DFT results

Compound  Case  Method  Remark  Result
bcc Mo(100) capped with a thin melt-quenched Si3N4 layer  layer coverage 48 nm⁻², mean over 2 configurations, surface supercell area 159 Å²  LAK + Boltzmann transport  the same calculation in r2SCAN missed its lab check; a learned potential made the layer; the bare face reconstructs in this cell  diffuseness 1 - p of electron scattering (share of drift momentum lost, 0 if specular) 0.769; added resistivity times thickness per surface of a thick film 10.34 μΩ cm nm
fcc Rh(111) roughened by a compact island of about half a monolayer of its own atoms  lateral cell area of 100 Å²  r2SCAN + Boltzmann transport  this method missed its lab check  diffuseness 1 - p of electron scattering (share of drift momentum lost, 0 if specular) 0.877; added resistivity times thickness per surface of a thick film 4.55 μΩ cm nm
bcc W(100) with an ordered adlayer of one O atom per primitive surface cell  primitive in-plane cell  PBEsol+SOC + Boltzmann transport  the same calculation in r2SCAN missed its lab check; the bare face reconstructs in a wider cell; the layer's order was imposed; the layer has no moiré or disorder to scatter from  diffuseness 1 - p of electron scattering (share of drift momentum lost, 0 if specular) 0.319; added resistivity times thickness per surface of a thick film 6.45 μΩ cm nm
MnP-type RhSi(010) with one adsorbed Cl atom per cell  142 Å² surface cell  LAK + Boltzmann transport  the same calculation in r2SCAN missed its lab check on pure metals  diffuseness 1 - p of electron scattering (share of drift momentum lost, 0 if specular) 0.702; added resistivity times thickness per surface of a thick film (averaged over current directions) 142.34 μΩ cm nm; added resistivity times thickness per surface of a thick film (current along [100]) 233.53 μΩ cm nm; added resistivity times thickness per surface of a thick film (current along [001]) 51.01 μΩ cm nm; diffuse-scattering cross-section per defect 0.5 Å²; rise in resistivity times thickness over the clean surface's, scaled to one defect per nm² 1.10 μΩ cm nm
thin melt-quenched SiO2 film on fcc Ir(111)  layer coverage 38 nm⁻², mean over 2 configurations, surface supercell area 102 Å²  r2SCAN + Boltzmann transport  this method missed its lab check; a learned potential made the layer  diffuseness 1 - p of electron scattering (share of drift momentum lost, 0 if specular) 0.837; added resistivity times thickness per surface of a thick film 4.91 μΩ cm nm
bcc W(110) under a thin melt-quenched WO3 layer  layer of 42 atoms per nm², mean of 2 samples, 114 Å² surface cell  PBEsol + Boltzmann transport  the same calculation in r2SCAN missed its lab check; a learned potential made the layer  diffuseness 1 - p of electron scattering (share of drift momentum lost, 0 if specular) 0.676; added resistivity times thickness per surface of a thick film (averaged over current directions) 9.07 μΩ cm nm; added resistivity times thickness per surface of a thick film (current along [001]) 11.47 μΩ cm nm; added resistivity times thickness per surface of a thick film (current along [1-10]) 6.67 μΩ cm nm
Si-terminated C40 TaSi2(10-11) with a flat, clean surface  cut with its top layer 0.50 Å above the next (Si/Ta) layer, primitive surface cell  PBEsol + Boltzmann transport  the same calculation in r2SCAN missed its lab check on pure metals  diffuseness 1 - p of electron scattering (share of drift momentum lost, 0 if specular) 0.583; added resistivity times thickness per surface of a thick film (averaged over current directions) 23.08 μΩ cm nm; added resistivity times thickness per surface of a thick film (current along [1-210]) 16.27 μΩ cm nm; added resistivity times thickness per surface of a thick film (current along [10-1-2]) 29.83 μΩ cm nm; diffuseness 1 - p of electron scattering (share of drift momentum lost, 0 if specular) (before relaxation) 0.575; added resistivity times thickness per surface of a thick film (if it were fully diffuse) 39.60 μΩ cm nm
CoSi2(100) (CaF2 structure type, Si termination) + 1 adsorbed F atom per surface unit of the calculation  lateral cell area of 113 Å²  r2SCAN + Boltzmann transport  this method missed its lab check on pure metals; the bare face reconstructs in this cell  diffuseness 1 - p of electron scattering (share of drift momentum lost, 0 if specular) 0.661; added resistivity times thickness per surface of a thick film 10.83 μΩ cm nm; diffuse-scattering cross-section per defect 3.3 Å²; rise in resistivity times thickness over the clean surface's, scaled to one defect per nm² 0.54 μΩ cm nm
Pd/Si-terminated Fe2P-type Pd2Si(0001) with 12.4 O atoms per nm², deposited at random and annealed  mean of 2 samples, cut with its top layer 1.75 Å above the next (Pd/Si) layer, termination variant 1, 145 Å² surface cell  LAK + Boltzmann transport  the same calculation in r2SCAN missed its lab check on pure metals; some of the deposited atoms didn't stay  diffuseness 1 - p of electron scattering (share of drift momentum lost, 0 if specular) 0.515; added resistivity times thickness per surface of a thick film 24.75 μΩ cm nm
bcc W(110) under a thin melt-quenched Ta layer  layer of 28 atoms per nm², mean of 2 samples, 114 Å² surface cell  PBEsol + Boltzmann transport  the same calculation in r2SCAN missed its lab check; a learned potential made the layer; so thin a layer can crystallize, which makes the result depend on the cell; the samples are probably one ordered structure  diffuseness 1 - p of electron scattering (share of drift momentum lost, 0 if specular) 0.032; added resistivity times thickness per surface of a thick film (averaged over current directions) 0.43 μΩ cm nm; added resistivity times thickness per surface of a thick film (current along [001]) 0.34 μΩ cm nm; added resistivity times thickness per surface of a thick film (current along [1-10]) 0.52 μΩ cm nm
Ta-adsorbed fcc Cu(100), 1 Ta atom per simulation cell  lateral cell area of 102 Å²  r2SCAN + Boltzmann transport  this method missed its lab check  diffuseness 1 - p of electron scattering (share of drift momentum lost, 0 if specular) 0.661; added resistivity times thickness per surface of a thick film 7.54 μΩ cm nm; diffuse-scattering cross-section per defect 66.9 Å²; rise in resistivity times thickness over the clean surface's, scaled to one defect per nm² 7.64 μΩ cm nm
D022 Al3Ti(112) under a thin melt-quenched TiN layer  layer coverage 44 nm⁻², mean over 2 configurations, surface supercell area 110 Å²  LAK + Boltzmann transport  the same calculation in r2SCAN missed its lab check on pure metals; a learned potential made the layer; so thin a layer can crystallize, which makes the result depend on the cell  diffuseness 1 - p of electron scattering (share of drift momentum lost, 0 if specular) 0.885; added resistivity times thickness per surface of a thick film (averaged over current directions) 22.35 μΩ cm nm; added resistivity times thickness per surface of a thick film (current along [11-1]) 26.49 μΩ cm nm; added resistivity times thickness per surface of a thick film (current along [1-10]) 18.21 μΩ cm nm
hexagonal close-packed Ru(11-20) with one Ta adsorbate per cell  lateral cell area of 80 Å²  LAK + Boltzmann transport  the same calculation in r2SCAN missed its lab check  diffuseness 1 - p of electron scattering (share of drift momentum lost, 0 if specular) 0.781; added resistivity times thickness per surface of a thick film (averaged over current directions) 6.00 μΩ cm nm; added resistivity times thickness per surface of a thick film (current along [0001]) 3.30 μΩ cm nm; added resistivity times thickness per surface of a thick film (current along [1-100]) 8.69 μΩ cm nm; diffuse-scattering cross-section per defect 10.8 Å²; rise in resistivity times thickness over the clean surface's, scaled to one defect per nm² 0.83 μΩ cm nm
L10 TiAl(111) with one adsorbed H atom per cell  111 Å² surface cell  LAK + Boltzmann transport  the same calculation in r2SCAN missed its lab check on pure metals  diffuseness 1 - p of electron scattering (share of drift momentum lost, 0 if specular) 0.830; added resistivity times thickness per surface of a thick film (averaged over current directions) 15.12 μΩ cm nm; added resistivity times thickness per surface of a thick film (current along [1-10]) 12.61 μΩ cm nm; added resistivity times thickness per surface of a thick film (current along [11-2]) 17.63 μΩ cm nm; diffuse-scattering cross-section per defect 2.5 Å²; rise in resistivity times thickness over the clean surface's, scaled to one defect per nm² 0.45 μΩ cm nm
carbon adsorption system on bcc molybdenum (100) with one adsorbed atom per cell  lateral cell area of 159 Å²  r2SCAN + Boltzmann transport  this method missed its lab check; the bare face reconstructs in this cell  diffuseness 1 - p of electron scattering (share of drift momentum lost, 0 if specular) 0.731; added resistivity times thickness per surface of a thick film 9.35 μΩ cm nm; diffuse-scattering cross-section per defect 15.4 Å²; rise in resistivity times thickness over the clean surface's, scaled to one defect per nm² 1.97 μΩ cm nm
fluorite AuAl2(110) with 16.3 O atoms per nm², deposited at random and annealed  mean over 2 configurations, 153 Å² surface unit cell  PBEsol + Boltzmann transport  the same calculation in r2SCAN missed its lab check on pure metals; the bare face reconstructs in this cell  diffuseness 1 - p of electron scattering (share of drift momentum lost, 0 if specular) 0.903; added resistivity times thickness per surface of a thick film (averaged over current directions) 15.87 μΩ cm nm; added resistivity times thickness per surface of a thick film (current along [1-10]) 15.76 μΩ cm nm; added resistivity times thickness per surface of a thick film (current along [001]) 15.98 μΩ cm nm